According to unimolecular rate theory on CCSD(T)//PBE0-D3(BJ), gaseous CH3CHNH (10 Pa mixed with 100 Pa of N₂) (remark: the same calculation in ωB97M-V missed its lab check on main-group rates; faster routes may be missing) has a lg(k_upper / s⁻¹) at 100 °C, one-step unimolecular decomposition, sum over channels of -35.6, a lg(k_upper / s⁻¹) at 200 °C, one-step unimolecular decomposition, sum over channels of -24.5, a lg(k_upper / s⁻¹) at 300 °C, one-step unimolecular decomposition, sum over channels of -17.3, a lg(k_upper / s⁻¹) at 400 °C, one-step unimolecular decomposition, sum over channels of -12.3 and a temperature for an upper-limit total one-step unimolecular decomposition rate of 0.01 s⁻¹ of 800 °C. According to transition-state theory on r2SCAN+rVV10, the reaction O-H* + MoOCl4 → O-MoOCl3* + HCl on OH-terminated amorphous Ta₂O₅ (4.7 OH nm⁻²) (in-plane cell area 1.27 nm², pressure of the gas 10 Pa) (remark: not checked against measurements; one patch of a glass that a learned potential made; other bonds change too; the slab has a lower form) has an EA (Arrhenius) for volatile product desorption at 250 °C of 0.44 eV, a log10(A_des / s⁻¹) for the gaseous product at 250 °C of 15.0 and a log10[k_des(product) (s⁻¹)] at 250 °C of 10.8. According to PBEsol, wurtzite GaN co-doped with Ca (8.33% of cation sites) and Si (8.33% of cation sites) (zero stress, one Ga₄₀Ca₄Si₄N₄₈ special quasirandom structure (SQS), single-domain) (remark: the same calculation in r2SCAN+rVV10 missed its lab check) has a piezo coefficient d33 of 3.5 pm/V, a piezo coefficient d31 of -1.7 pm/V, a piezo coefficient d15 of -4.2 pm/V and a piezoelectric strain coefficient d33,f of a laterally clamped film, along c of 2.39 pm/V. According to HSE06 on r2SCAN+rVV10 geometries, Al,F-codoped monoclinic ZrO₂ (P21/c) with Al on 12.5% of cation sites and F on 6.25% of anion sites (cell and ions relaxed to zero stress, single Zr₂₈Al₄O₆₀F₄ SQS cell) (remark: not checked against measurements; the polar phase is strongly distorted; a more distorted form of the stress-free polar phase is lower) has an energy referenced to the polar Pca21 structure of -66.7 meV per formula unit. According to harmonic transition-state theory on RPBE//rev-vdW-DF2, the reaction Ru(acac)* + H* → Ru* + Hacac* on Al-terminated RuAl(100) (Hacac: acetylacetone (enol), acac: acetylacetonate) (remark: the barrier may be far too high, as the path may not begin at the reactant's lowest pose; only an estimate, as no saddle converged) has a log10 of the forward reaction rate per site in s⁻¹ at unit coverages and 200 °C of -4.2, a log10 of the forward reaction rate per site in s⁻¹ at unit coverages and 300 °C of -1.0, a log10 of the forward reaction rate per site in s⁻¹ at unit coverages and 400 °C of 1.2 and a lg(k_rev/s⁻¹) at 300 °C, site-normalised, unit coverages of 4.8. According to r2SCAN, an O atom (bonded to 2 In and 2 Zn; 2.75 Å from the defect) at an O vacancy holding one H (charge +1; as H on metal; the missing O was bonded to 3 In and 1 Zn; nearest metals Zn at 2.2 Å, In at 2.2 Å, In at 2.3 Å, In at 2.3 Å and Zn at 3.4 Å) in a-In-Zn-O (cation ratio In:Zn = 2:1) (remark: not checked against measurements; a learned potential made the glass; without the cell's charged background, about 0.2 eV higher per unit of positive charge; with the core hole its sign may differ) has a ΔEB(O 1s, initial state) with respect to the pristine-film O average of 0.45 eV and an O 1s binding energy shift without final-state effects, relative to the same atom in the absence of the defect of 0.13 eV. At the DD-PBE0 level, interstitial oxygen in amorphous InGaZnO₄ quenched at 3 K/ps (at a site where it rests at charge 0 as a peroxide ion, with O bonded to Ga at 2.06 Å, In at 2.37 Å, In at 2.44 Å, and O bonded to Ga at 1.86 Å, In at 2.44 Å) (remark: a learned potential made the glass; not checked against measurements, and a related check on crystals missed; a single hole may be bound too weakly; one site in one model; includes a lasting rearrangement of the glass) shows an effective correlation energy U of -0.94 eV. According to r2SCAN, an O atom (bonded to 4 In; 3.89 Å from the defect) at an O vacancy (charge +2; the missing O was bonded to 4 In; nearest metals In at 2.0 Å, In at 2.4 Å, In at 2.5 Å, In at 2.7 Å and In at 3.2 Å) in glassy In₂O₃ (remark: such values missed their lab check; a learned potential made the glass; includes a lasting rearrangement of the glass) has a ¹⁷O C_Q of -2.67 MHz and an asymmetry ηQ of the quadrupole coupling tensor of 0.62. According to r2SCAN+rVV10//rev-vdW-DF2, the reaction AlH3(N(CH3)3)* → AlH3* + N(CH3)3* on Al-terminated θ-CuAl2(001) precovered with 8.2 Cl per nm² (1.46 nm² of surface per periodic cell) (remark: the same calculation in rev-vdW-DF2 missed its lab check on clean surfaces' barriers; the surface itself rearranges; any barrier to entering the layer is left out; no saddle, and the path may rise further) has a maximum energy along the proposed reaction path, relative to the gas-phase reactant of -0.80 eV. According to HSE06, a pair made of a fluorine-for-oxygen substitution and a missing oxygen atom in monoclinic zirconia (P2₁/c) (charge 0, spin 1/2, on the O site with 4 Zr at a mean 2.21 Å and the O site with 3 Zr at a mean 2.09 Å, about C1 symmetry, nucleus: Zr with 6 O at 2.06 to 2.26 Å, 3.34 Å from the atom with the most spin) has an atomic spin population (Voronoi partitioning) of 0.081 electrons, a s-orbital spin population in the atom's PAW sphere of 0.008 electrons, a net p-electron spin within the atom's projector augmented-wave sphere of 0.002 electrons and an integrated d spin density inside the atomic PAW sphere of 0.044 electrons. According to r2SCAN + Boltzmann transport with a constant mean free path, YRhGe (Pnma) (r2SCAN structure, axes b < a < c) (remark: not checked against measurements) has a transverse orbital magnetoresistance Δρ/ρ at Bλ = 100 T nm (averaged over three axes) of 0.67 %, a transverse orbital magnetoresistance Δρ/ρ at Bλ = 1000 T nm (averaged over three axes) of 22 %, a longitudinal orbital MR (three-axis average, field × mean free path = 100 T nm) of 0.34 % and a longitudinal orbital MR (three-axis average, field × mean free path = 1000 T nm) of 11 %. At the PBE0-D3(BJ) on r2SCAN+rVV10 geometries level, the reaction Si-Si + H2O → Si-OH + H-Si of one molecule with one Si-Si bond in amorphous hydrogenated silicon-rich nitride (SiN:H) with 13 atomic percent hydrogen (simulation cell Si₅₂N₅₆H₁₆) (minimum over the sampled bonds of this type) (remark: the same calculation in r2SCAN+rVV10 missed its lab check on reaction energies; the glass is a bond-switching model) shows a reaction energy ΔE referenced to the isolated molecule and the bare glass, negative if favorable of -2.86 eV.